According to rSCAN, RhCo [P3m1] has a net magnetization of 1.23 μB per atom.

According to GGA-PBEsol, Cs2CdZnO3 [No. 7] (ε_biax = +2% in the (100) plane) has a calculated band gap of 0.78 eV.